Simulation summary

Calculations on PrSi2 (space group I41/amd) with r2SCAN yield a density of 5.15 g cm⁻³ and a total density of states (TDOS) at EF of 0.457 per eV per atom. In experiments on it, the density is 5.46 g/cm³ (tetragonal, 298 K).
Calculations on cubic Al₂Gd₃Ni₆ (space group Im3̄m, No. 229) with r2SCAN yield a bulk modulus B of 105 GPa.
Calculations on a (001)-oriented orthorhombic ordered Rb₀.₂₅Na₀.₇₅Hg surface (space group Pmma, No. 51) with r2SCAN yield a surface energy of 0.30 J/m².
Calculations on tetragonal Mn₃Pd (space group P4̄m2, No. 115) with r2SCAN yield a bulk modulus B of 106 GPa.
With r2SCAN+rVV10, we obtain for CuPt-ordered GaAs₀.₅P₀.₅ (space group R3m, No. 160) a bulk modulus B of 82 GPa.
Calculations on monoclinic BaBi₂ (space group P2₁/m, No. 11) with r2SCAN, intrinsic part, bands filled at 300 K yield a r2SCAN spin Hall conductivity with spin polarization parallel to the spin current of 154 ħ/e S/cm and an intrinsic spin Hall conductivity calculated with r²SCAN of 178 ħ/e S/cm.
With r2SCAN, of the electrons alone, at long wavelengths, we obtain for Ba3SrMg2Te2O12 (space group R3m) a birefringence of 0.001 and a refractive index of 1.916.
Calculations on α-ThSi2-type strontium disilicide with r2SCAN yield a lowest Grüneisen coefficient of Brillouin-zone-centre vibrations with frequencies exceeding 50 cm⁻¹ of 0.94, a Gruneisen parameter of the highest-frequency Gamma-point phonon of 1.62, a pressure coefficient dν/dP of the highest optical mode at Γ of 12.56 cm⁻¹ per GPa, a highest Γ-point phonon frequency without LO–TO splitting of 426 cm⁻¹, a pressure coefficient of the highest-frequency Raman mode of 12.56 cm⁻¹ per GPa and a bulk modulus K under hydrostatic loading of 55 GPa.
Calculations on tetragonal CrO₆PdTi (space group P4₂nm, No. 102) with r2SCAN+U (remark: without scattering by spins) yield a BTE-calculated LTC along the a axis at room temperature using r2SCAN+U of 9.92 W/(m K), a r2SCAN+U phonon thermal conductivity in the b direction at room temperature from the Boltzmann transport equation of 9.92 W/(m K), a κL along c at room temperature (r2SCAN+U, phonon BTE) of 9.94 W/(m K), a maximum directional κL at room temperature from the r2SCAN+U phonon Boltzmann transport equation of 9.94 W/(m K) and an orientation-averaged κph at room temperature with all elements monoisotopic (Boltzmann transport, r2SCAN with a Hubbard U correction) of 10.00 W/(m K).
Calculations on triclinic Ca₄N₄Re (space group P1̄, No. 2) with PBEsol yield a density of 4.99 g cm⁻³, a decomposition energy ΔEd (compound minus competing phases) of 57 meV atom⁻¹ and a total density of states (TDOS) at EF of 0.41 per eV per atom.
Calculations on orthorhombic AcHf₂N₃ (space group Immm, No. 71) with r2SCAN yield a density of 11.68 g cm⁻³, a decomposition energy ΔEd (compound minus competing phases) of -5 meV atom⁻¹, a cohesion energy of 6.82 eV/atom and a total density of states (TDOS) at EF of 0.28 per eV per atom.
Calculations on LuSnSbO6 (space group P312) with r2SCAN yield a magnetic moment of 0.00 μB per atom.
With r2SCAN+U, we obtain for scheelite-type barium tungstate (space group I4₁/a, No. 88) an enthalpy of formation of -2.81 eV/atom. Measurements on BaWO4 (I41/a) find a formation enthalpy of -402 kcal/mol (298 K).
With r2SCAN, with independent particles, we obtain for tetragonal HfIn (space group P4/mmm, No. 123) an imaginary part of the film's refractive index at 365 nm of 2.61 and an optical constant n of the film at a wavelength of 365 nm of 2.88.
With r2SCAN, we obtain for KGaO2 (space group Ima2) a density of 3.80 g cm⁻³, a decomposition energy ΔEd (compound minus competing phases) of 27 meV atom⁻¹ and a cohesion energy of 4.36 eV/atom. In the lab, KGaO2 (Pbca) shows a density of 3.78 g/cm³.
Calculations on ThOTe (space group P4/nmm) (temperature: 300, grain: 20, mass of: Te, mass: 32.0) with Boltzmann equation in the hybrid HSE06+D3, with Te's mass set to 32 (remark: relaxed again to a c axis 17% shorter than its try's) yield an orientationally averaged lattice thermal conductivity κ_lat with boundary scattering in 20 nm grains and a modified mass for one element (HSE06-BTE, T = 300 K) of 2.98 W/(m K).
With HSE06, we obtain for cubic strontium samarium oxide (space group Fd3̄m, No. 227) (remark: 4f levels left out) a calculated Eg of 5.05 eV.
Calculations on orthorhombic Co₄NdPr (space group Pmmm, No. 47) with r2SCAN yield a bulk modulus B of 95 GPa.
Calculations on FeNi8 (space group I4/mmm) with r2SCAN, from the optical spectrum yield a conduction-electron plasma energy of 6.50 eV.
Calculations on calcium ferrite-type magnesium aluminum oxide (space group Pnma, No. 62) with HSE06 yield a lattice thermal conductivity along the most conductive direction at room temperature from the Boltzmann transport equation with HSE06 of 15.50 W/(m K).
Calculations on chalcopyrite magnesium silicon phosphide with r2SCAN+rVV10 yield a modulus of rigidity (G) of 37 GPa and a tensile modulus of 96 GPa.
With r2SCAN, from the Fermi surface, we obtain for rhombohedral BiSb₂Te₄ (space group R3̄m, No. 166) a ⟨ωp⟩ of 4.92 eV.
With Boltzmann equation in r2SCAN+U, we obtain for calcite-type VBO3 (space group R-3c) a relative contribution of phonon coherences to the lattice thermal conductivity at room temperature (BTE, r2SCAN+U) of 1.00 % and a mean fractional linewidth ⟨Γ/ω⟩ at room temperature from the r2SCAN+U phonon Boltzmann equation of 0.60 %.
With r2SCAN+rVV10, we obtain for a (101)-oriented monoclinic ordered CsTe₀.₅Se₁.₅ surface (space group P2₁/c, No. 14) a surface energy of 0.20 J/m².
Calculations on tetragonal Ge₂Mn₃Ni₇ (space group I4/mmm, No. 139) with r2SCAN yield a maximum local moment m_max of 3.73 Bohr magnetons, a μ_0M_s of 1.27 T, an abs((N_↑ − N_↓)/(N_↑ + N_↓)) at EF of 15 % and an energy advantage of parallel spin alignment over the best alternative arrangement of 30 meV per magnetic atom.
Calculations on orthorhombic AlCTa₃ (space group Cmcm, No. 63) with r2SCAN, intrinsic part, bands filled at 300 K yield an intrinsic spin Hall conductivity calculated with r²SCAN of -976 ħ/e S/cm and a r2SCAN spin Hall conductivity with spin polarization parallel to the spin current of 129 ħ/e S/cm.
Calculations on orthorhombic NiSSc₂ (space group Cmcm, No. 63) with r2SCAN yield an enthalpy of formation of -1.27 eV/atom.
With HSE06, we obtain for orthorhombic Ca₂NO₃P (space group Pnma, No. 62) a calculated direct band gap of 5.48 eV.
Calculations on tetragonal GeSe₄Zn₂ (space group I4̄2m, No. 121) with r2SCAN yield a density of 5.02 g cm⁻³ and a decomposition energy ΔEd (compound minus competing phases) of 9 meV atom⁻¹.
With r2SCAN, we obtain for a (022̄1)-oriented rhombohedral BaLaMgO₆Ru surface (space group R3, No. 146) a surface energy of 1.34 J/m².
Calculations on orthorhombic BZnZr₃ (space group Cmcm, No. 63) with phonons alone in r2SCAN, at 300 K yield an electronic mean free path ℓ at room temperature from r²SCAN, with any spin–orbit coupling correction included of 2.9 nm and a phonon-limited electrical resistivity at room temperature (r2SCAN, including any spin-orbit correction) of 85.00 uOhm cm.
Calculations on rhombohedral As₂BeK₄ (space group R3̄m, No. 166) with HSE06 yield a calculated direct band gap of 1.57 eV.